Computed values

La8CoRuPd2 (P2/m), 99Ru Mössbauer spectrum
functional: r2SCAN meta-GGA
Ru isomer shift δ (vs. Ru metal): 0.47 mm/s
signed quadrupole coupling constant (QCC) of Ru: -0.31 mm/s
main component Vzz of the EFG tensor at Ru: -4.01 ×10²¹ V/m²
asymmetry parameter of the electric field gradient at Ru: 0.18

Ni5RuPt6 (Immm), 99Ru Mössbauer spectrum
functional: r2SCAN meta-GGA
Ru isomer shift δ (vs. Ru metal): -0.29 mm/s
signed quadrupole coupling constant (QCC) of Ru: -0.05 mm/s
main component Vzz of the EFG tensor at Ru: -0.67 ×10²¹ V/m²
asymmetry parameter of the electric field gradient at Ru: 0.55

Fe3RuIr4 (Pmma), 99Ru Mössbauer spectrum
functional: r2SCAN meta-GGA
Ru isomer shift δ (vs. Ru metal): -0.08 mm/s
signed quadrupole coupling constant (QCC) of Ru: 0.19 mm/s
main component Vzz of the EFG tensor at Ru: 2.47 ×10²¹ V/m²
asymmetry parameter of the electric field gradient at Ru: 0.76

InRuO4 (P2/c), 99Ru Mössbauer spectrum
functional: r2SCAN meta-GGA
Ru isomer shift δ (vs. Ru metal): 0.03 mm/s
signed quadrupole coupling constant (QCC) of Ru: 0.13 mm/s
main component Vzz of the EFG tensor at Ru: 1.69 ×10²¹ V/m²
asymmetry parameter of the electric field gradient at Ru: 0.10

NbRuRhGa (F-43m), 99Ru Mössbauer spectrum
functional: r2SCAN meta-GGA
Ru isomer shift δ (vs. Ru metal): -0.34 mm/s
signed quadrupole coupling constant (QCC) of Ru: 0.00 mm/s

Na4Ru(NO2)6·H2O (C2/c), 99Ru Mössbauer spectrum
functional: r2SCAN meta-GGA
Ru isomer shift δ (vs. Ru metal): -0.39 mm/s
signed quadrupole coupling constant (QCC) of Ru: 0.24 mm/s
main component Vzz of the EFG tensor at Ru: 3.07 ×10²¹ V/m²
asymmetry parameter of the electric field gradient at Ru: 0.30

LaRuZn3 (P21/m), 99Ru Mössbauer spectrum
functional: r2SCAN meta-GGA
Ru isomer shift δ (vs. Ru metal): -0.41 mm/s
signed quadrupole coupling constant (QCC) of Ru: 0.77 mm/s
main component Vzz of the EFG tensor at Ru: 9.98 ×10²¹ V/m²
asymmetry parameter of the electric field gradient at Ru: 0.51

La2CoRu (P21/m), 99Ru Mössbauer spectrum
functional: r2SCAN meta-GGA
Ru isomer shift δ (vs. Ru metal): 0.22 mm/s
signed quadrupole coupling constant (QCC) of Ru: 0.55 mm/s
main component Vzz of the EFG tensor at Ru: 7.12 ×10²¹ V/m²
asymmetry parameter of the electric field gradient at Ru: 0.91

Mg2CoRuSb2 (Ibam), 99Ru Mössbauer spectrum
functional: r2SCAN meta-GGA
Ru isomer shift δ (vs. Ru metal): -0.60 mm/s
signed quadrupole coupling constant (QCC) of Ru: 0.13 mm/s
main component Vzz of the EFG tensor at Ru: 1.64 ×10²¹ V/m²
asymmetry parameter of the electric field gradient at Ru: 0.68

RuB4 (Pmmn), 99Ru Mössbauer spectrum
functional: r2SCAN meta-GGA
Ru isomer shift δ (vs. Ru metal): -0.11 mm/s
signed quadrupole coupling constant (QCC) of Ru: -0.47 mm/s
main component Vzz of the EFG tensor at Ru: -6.05 ×10²¹ V/m²
asymmetry parameter of the electric field gradient at Ru: 0.67

SrRu2Si2 (Fddd), 99Ru Mössbauer spectrum
functional: r2SCAN meta-GGA
Ru isomer shift δ (vs. Ru metal): -0.23 mm/s
signed quadrupole coupling constant (QCC) of Ru: 0.66 mm/s
main component Vzz of the EFG tensor at Ru: 8.47 ×10²¹ V/m²
asymmetry parameter of the electric field gradient at Ru: 0.12

BaRu4P12 (Im-3), 99Ru Mössbauer spectrum
functional: r2SCAN meta-GGA
Ru isomer shift δ (vs. Ru metal): -0.26 mm/s
signed quadrupole coupling constant (QCC) of Ru: 0.55 mm/s
main component Vzz of the EFG tensor at Ru: 7.11 ×10²¹ V/m²
asymmetry parameter of the electric field gradient at Ru: 0.00

Sc4RuRh (P4/mmm), 99Ru Mössbauer spectrum
functional: r2SCAN meta-GGA
Ru isomer shift δ (vs. Ru metal): 0.01 mm/s
signed quadrupole coupling constant (QCC) of Ru: 0.52 mm/s
main component Vzz of the EFG tensor at Ru: 6.77 ×10²¹ V/m²
asymmetry parameter of the electric field gradient at Ru: 0.00

Cr2NiRu (I4/mmm), 99Ru Mössbauer spectrum
functional: r2SCAN meta-GGA
Ru isomer shift δ (vs. Ru metal): 0.12 mm/s
signed quadrupole coupling constant (QCC) of Ru: 0.28 mm/s
main component Vzz of the EFG tensor at Ru: 3.67 ×10²¹ V/m²
asymmetry parameter of the electric field gradient at Ru: 0.00

Ni5RuRh6 (Cmmm), 99Ru Mössbauer spectrum
functional: r2SCAN meta-GGA
Ru isomer shift δ (vs. Ru metal): -0.04 mm/s
signed quadrupole coupling constant (QCC) of Ru: -0.05 mm/s
main component Vzz of the EFG tensor at Ru: -0.61 ×10²¹ V/m²
asymmetry parameter of the electric field gradient at Ru: 0.78

Ca2RuZn3 (R-3m), 99Ru Mössbauer spectrum
functional: r2SCAN meta-GGA
Ru isomer shift δ (vs. Ru metal): -0.36 mm/s
signed quadrupole coupling constant (QCC) of Ru: -0.27 mm/s
main component Vzz of the EFG tensor at Ru: -3.55 ×10²¹ V/m²
asymmetry parameter of the electric field gradient at Ru: 0.00

Ru2Be3 (P4/mbm), 99Ru Mössbauer spectrum
functional: r2SCAN meta-GGA
Ru isomer shift δ (vs. Ru metal): -0.28 mm/s
signed quadrupole coupling constant (QCC) of Ru: -0.45 mm/s
main component Vzz of the EFG tensor at Ru: -5.77 ×10²¹ V/m²
asymmetry parameter of the electric field gradient at Ru: 0.67

TaNiRuZn (F-43m), 99Ru Mössbauer spectrum
functional: r2SCAN meta-GGA
Ru isomer shift δ (vs. Ru metal): -0.06 mm/s
signed quadrupole coupling constant (QCC) of Ru: 0.00 mm/s

Y4RuPt (C2/c), 99Ru Mössbauer spectrum
functional: r2SCAN meta-GGA
Ru isomer shift δ (vs. Ru metal): 0.18 mm/s
signed quadrupole coupling constant (QCC) of Ru: -0.98 mm/s
main component Vzz of the EFG tensor at Ru: -12.7 ×10²¹ V/m²
asymmetry parameter of the electric field gradient at Ru: 0.39

Ti3Fe2Ru (P4/mmm), 99Ru Mössbauer spectrum
functional: r2SCAN meta-GGA
Ru isomer shift δ (vs. Ru metal): 0.09 mm/s
signed quadrupole coupling constant (QCC) of Ru: 0.20 mm/s
main component Vzz of the EFG tensor at Ru: 2.54 ×10²¹ V/m²
asymmetry parameter of the electric field gradient at Ru: 0.00

La8RuRh3 (C222), 99Ru Mössbauer spectrum
functional: r2SCAN meta-GGA
Ru isomer shift δ (vs. Ru metal): 0.40 mm/s
signed quadrupole coupling constant (QCC) of Ru: 0.11 mm/s
main component Vzz of the EFG tensor at Ru: 1.37 ×10²¹ V/m²
asymmetry parameter of the electric field gradient at Ru: 0.00

La2RuAu3Al4 (P-4m2), 99Ru Mössbauer spectrum
functional: r2SCAN meta-GGA
Ru isomer shift δ (vs. Ru metal): -0.40 mm/s
signed quadrupole coupling constant (QCC) of Ru: -0.08 mm/s
main component Vzz of the EFG tensor at Ru: -0.99 ×10²¹ V/m²
asymmetry parameter of the electric field gradient at Ru: 0.00

Gd2RuB6 (Pbam), 99Ru Mössbauer spectrum
functional: r2SCAN meta-GGA
Ru isomer shift δ (vs. Ru metal): -0.25 mm/s
signed quadrupole coupling constant (QCC) of Ru: -0.22 mm/s
main component Vzz of the EFG tensor at Ru: -2.88 ×10²¹ V/m²
asymmetry parameter of the electric field gradient at Ru: 0.37

NbFeRuIr (Pmmm), 99Ru Mössbauer spectrum
functional: r2SCAN meta-GGA
Ru isomer shift δ (vs. Ru metal): -0.08 mm/s
signed quadrupole coupling constant (QCC) of Ru: -0.49 mm/s
main component Vzz of the EFG tensor at Ru: -6.35 ×10²¹ V/m²
asymmetry parameter of the electric field gradient at Ru: 0.96

Sc6RuZn3 (P21/m), 99Ru Mössbauer spectrum
functional: r2SCAN meta-GGA
Ru isomer shift δ (vs. Ru metal): 0.10 mm/s
signed quadrupole coupling constant (QCC) of Ru: 0.65 mm/s
main component Vzz of the EFG tensor at Ru: 8.39 ×10²¹ V/m²
asymmetry parameter of the electric field gradient at Ru: 0.70

FeRuRh2 (I4/mmm), 99Ru Mössbauer spectrum
functional: r2SCAN meta-GGA
Ru isomer shift δ (vs. Ru metal): -0.12 mm/s
signed quadrupole coupling constant (QCC) of Ru: 0.12 mm/s
main component Vzz of the EFG tensor at Ru: 1.50 ×10²¹ V/m²
asymmetry parameter of the electric field gradient at Ru: 0.13

V3RuRh2 (Cmmm), 99Ru Mössbauer spectrum
functional: r2SCAN meta-GGA
Ru isomer shift δ (vs. Ru metal): 0.14 mm/s
signed quadrupole coupling constant (QCC) of Ru: 0.40 mm/s
main component Vzz of the EFG tensor at Ru: 5.20 ×10²¹ V/m²
asymmetry parameter of the electric field gradient at Ru: 0.07

BaRu2Si2 (I4/mmm), 99Ru Mössbauer spectrum
functional: r2SCAN meta-GGA
Ru isomer shift δ (vs. Ru metal): -0.36 mm/s
signed quadrupole coupling constant (QCC) of Ru: 0.69 mm/s
main component Vzz of the EFG tensor at Ru: 8.93 ×10²¹ V/m²
asymmetry parameter of the electric field gradient at Ru: 0.00

HfRuP (Pnma), 99Ru Mössbauer spectrum
functional: r2SCAN meta-GGA
Ru isomer shift δ (vs. Ru metal): -0.39 mm/s
signed quadrupole coupling constant (QCC) of Ru: 0.34 mm/s
main component Vzz of the EFG tensor at Ru: 4.34 ×10²¹ V/m²
asymmetry parameter of the electric field gradient at Ru: 0.09

TaCo2Ru (P4/mmm), 99Ru Mössbauer spectrum
functional: r2SCAN meta-GGA
Ru isomer shift δ (vs. Ru metal): 0.03 mm/s
signed quadrupole coupling constant (QCC) of Ru: -0.08 mm/s
main component Vzz of the EFG tensor at Ru: -0.99 ×10²¹ V/m²
asymmetry parameter of the electric field gradient at Ru: 0.00

NdRuSi2 (P21/m), 99Ru Mössbauer spectrum
functional: r2SCAN meta-GGA
Ru isomer shift δ (vs. Ru metal): -0.26 mm/s
signed quadrupole coupling constant (QCC) of Ru: -0.25 mm/s
main component Vzz of the EFG tensor at Ru: -3.19 ×10²¹ V/m²
asymmetry parameter of the electric field gradient at Ru: 0.24

Mn2RuIr (P4/mmm), 99Ru Mössbauer spectrum
functional: r2SCAN meta-GGA
Ru isomer shift δ (vs. Ru metal): -0.06 mm/s
signed quadrupole coupling constant (QCC) of Ru: 0.18 mm/s
main component Vzz of the EFG tensor at Ru: 2.28 ×10²¹ V/m²
asymmetry parameter of the electric field gradient at Ru: 0.00